{"formula": "initially adsorbate-free p(2×2) asymmetric-dimer Si(100) slab with Cl added at an areal density of 10.2 nm⁻²", "case": "one impact of a neutral 15 eV Ar atom, θin = 0°, aimed 0.1 Å from the topmost atom, here Cl, along a line 0.10 Å from Cl 1.0 Å above the top and 1.68 Å from Si in the top level, surface at 0 K, depth below the host's top atom, negative if above", "xc": "r²SCAN molecular dynamics", "remark": "one trajectory, not a mean", "kinetic energy of the projectile at t = 107.2 fs [eV]": 0.01, "kinetic energy of the projectile at t = 149.2 fs [eV]": 0.02, "kinetic energy of the projectile at t = 233.2 fs [eV]": 0.02, "kinetic energy of the projectile at t = 359.2 fs [eV]": 0.02, "kinetic energy of the projectile at t = 485.2 fs [eV]": 0.03, "kinetic energy of the projectile at t = 569.2 fs [eV]": 0.02}